Simulation summary

4H-SiC(0001), with one H on each top Si atom, after replacing 3.1 H per nm² by F, removal of one surface atom as SiF(g), 0.98 nm² surface cell
functional: RPBE//r2SCAN+rVV10
remark: not checked against measurements; an upper bound; on the hexagonally stacked one of this polytype's two terraces
removal energy of the most easily removed site found, with surface species providing any ligands: 8.50 eV

a-In-Ga-O (cation ratio In:Ga = 3:1), O vacancy (charge +1; the missing O was bonded to 2 In and 1 Ga; nearest metals Ga at 2.0 Å, In at 2.3 Å, In at 2.4 Å, Ga at 2.9 Å and In at 3.5 Å)
functional: LAK on r2SCAN geometries
remark: not checked against measurements; a learned potential made the glass; it may ionize in a larger cell; this form is never the stable one in HSE06
overall ESR hyperfine broadening from In, Ga and H nuclei (standard deviation σ): 77.5 mT
second-moment width √M2 of the full In, Ga and H ESR hyperfine envelope omitting the nucleus with the largest share of M2: 59.2 mT
fractional spin participation ratio in a supercell of approximately 180 atoms: 0.087

am-InGaZnO4, In atom (neighbours O at 2.00, 2.13 and 2.15 Å; H at 1.73 Å; nearest metal Zn at 3.29 Å; 1.73 Å from the defect) at an O vacancy holding one H (charge -1; as H on metal; the missing O was bonded to 3 In and 1 Zn; nearest metals Zn at 1.5 Å, Zn at 1.7 Å, Zn at 1.8 Å, Zn at 2.4 Å and Zn at 3.2 Å)
functional: HSE06 on r2SCAN geometries
remark: such values missed their lab check, which had only other elements; a learned potential made the glass; metals trap two of the electrons, and in HSE06 such forms are almost never as stable as charge +1; includes a lasting rearrangement of the glass
C_Q(¹¹⁵In): -434 MHz
ηQ: 0.24

hexagonal La2O3 (P-3m1), Ge on La's site, in its lowest form at each charge
functional: hybrid DFT (HSE06)
remark: not checked against measurements
variation in defect formation energy with Fermi level at the top of the valence band, charge state -3, isotropic volume change of -1.5%: 164 meV
variation in defect formation energy with Fermi level at the top of the valence band, charge state -3, isotropic volume change of +1.5%: -189 meV
change in defect formation energy at -2% biaxial strain in the (001) plane for charge state -3, with the Fermi level at the VBM: 474 meV
change in defect formation energy at +2% biaxial strain in the (001) plane for charge state -3, with the Fermi level at the VBM: -956 meV
strain-induced shift in formation energy for the lowest-energy defect orientation, uniaxial stress along [100], -1% strain, q = -3, EF = E_VBM: -84 meV
strain-induced shift in formation energy for the lowest-energy defect orientation, uniaxial stress along [100], +1% strain, q = -3, EF = E_VBM: -127 meV

ScFeB4 (Pbam), axes c < a < b
functional: DFT (r2SCAN)
unit-cell parameter a: 5.748 Å
lattice constant b: 11.098 Å
cell length c: 3.220 Å

reaction CNH* → NH* + C* on Si-terminated ZrSi2(021) (axes c < a < b)
functional: rev-vdW-DF2
C-N separation at the saddle point for the dissociating bond: 1.89 Å
magnitude of the TS imaginary frequency with the slab atoms held fixed: 403 1/cm
Bader charge on the adsorbate in the transition state (net): -2.70 e
ZPE correction to Ea,fwd: -0.06 eV

monoclinic HfO2, H–H complex (H(i)–H(i)), total spin moment of 0 μB in the 0 charge state and 1 μB in the -1 charge state
functional: DFT (r2SCAN)
remark: one charge is never the lowest (negative U); one vibration describes it poorly; one charge would lose its carrier to a band; the host also self-traps holes; such values missed their lab check
emission FWHM at 0 K for hole capture in charge state -1: 0.62 eV

CH3N(C)CHC(ads) on Co(0001)
functional: rev-vdW-DF2
shortest C-Co distance (adsorbate C, surface Co): 1.85 Å
adsorbate C–C bond length: 1.39 Å
longest C-H bond length in the adsorbate: 1.10 Å
longest C-N bond length in the adsorbate: 1.46 Å

bare Ru(0001), reaction [CH3O3S]* + Hf(NMe2)4 → NMe2* + [CH3O3S]Hf(NMe2)3* (Hf(NMe2)4 = tetrakis(dimethylamido)hafnium) at a full inhibitor layer of methanesulfonic acid (bound by MeSO3H → CH3SO3* + ½ H2; 5.7 per nm²), 1.57 nm² cell, gas at 10 Pa
functional: transition-state theory on rev-vdW-DF2//r2SCAN+rVV10
remark: not checked against measurements; a surface atom is drawn up, over an unknown barrier; from a constrained structure, not a true saddle; includes a rearrangement of the surface; with estimated vibrations
log10 k_fwd (k_fwd in s⁻¹, adsorbed reactant) at 250 °C: -40.6

charge-compensated Mg-doped tetragonal HfO2 (P42/nmc) with Mg on 6.25% of cation sites and vacancies on 3.12% of O sites, in-plane lattice fixed to the polar phase's (001) plane at +2% biaxial strain, most stable orientation of this phase, one Hf30Mg2O62 special quasirandom structure
functional: r2SCAN+rVV10
remark: this method missed its lab check; the tetragonal cell is distorted, and is tetragonal only on average; linear only in small fields
average low-frequency dielectric constant at constant strain: 37.8
static relative permittivity perpendicular to the film plane, strain held fixed, 4-fold axis lying in the plane: 41.2
minimum principal static dielectric constant (clamped, constant strain): 19.3
second-largest principal static permittivity at constant strain: 40.0
largest principal static relative permittivity ε^S: 53.9

unsaturated bond on a Si atom bonded to three C atoms, close to the interface of SiO2 on the polar faces of 4H-SiC, model 3, 0.6 Å into the 4H-SiC from interface 1, the Si face, (0001), of 4H-SiC against SiO2, total charge +1, reaction: Si-H + H in a bond of the channel → bare Si + H2
functional: HISS
remark: one path at one site in one model; the same calculation in HSE06 missed its lab check
energy of the initial state relative to the neutral dangling bond alone, H2 in the gas and a hole at the valence edge of 4H-SiC: -2.12 eV
energy of the transition state relative to the neutral dangling bond alone, H2 in the gas and a hole at the valence edge of 4H-SiC: -0.84 eV
energy of the final state relative to the neutral dangling bond alone, H2 in the gas and a hole at the valence edge of 4H-SiC: -1.96 eV

intrinsic stacking fault on (111) in a random diamond-cubic Si0.917Sn0.083 alloy, no solute enrichment or depletion
functional: DFT (r2SCAN)
expansion normal to the fault plane: 0.04 Å